At the DFT-r2SCAN level, Lu2Co2Al intermetallic [Immm] shows a D(E_F) of 0.74 per eV per atom.
At the DFT-r2SCAN level, GdRh4Cd intermetallic [F-43m] shows a D(E_F) of 0.83 per eV per atom.
According to DFT-r2SCAN, palladium zirconium telluride (Pd2ZrTe4) [Cmcm] has a D(E_F) of 0.27 per eV per atom.
At the DFT-r2SCAN level, HfWAl6 intermetallic [P4/mmm] shows a D(E_F) of 0.32 per eV per atom.
At the DFT-r2SCAN level, La3IrAl3Si2 [P-62m] shows a D(E_F) of 0.30 per eV per atom.
At the DFT-r2SCAN level, Sc6Ni2Au intermetallic [Immm] shows a D(E_F) of 1.03 per eV per atom.
According to DFT-r2SCAN, CaMg2In8 [C2/m] has a D(E_F) of 0.39 per eV per atom.
At the DFT-r2SCAN level, V4MnFe3 intermetallic [P4/mmm] shows a D(E_F) of 0.53 per eV per atom.
According to DFT-r2SCAN, strontium cobalt nitride (SrCoN3) [Cmcm] has a D(E_F) of 0.17 per eV per atom.
According to DFT-r2SCAN, calcium ruthenium boride (Ca2Ru5B4) [Fmmm] has a D(E_F) of 0.53 per eV per atom.
According to DFT-r2SCAN, Hf2CrZn [P4/mmm] has a D(E_F) of 0.72 per eV per atom.
According to r²SCAN+rVV10, tantalum selenide (TaSe3) [Pmmn] has a D(E_F) of 0.37 per eV per atom.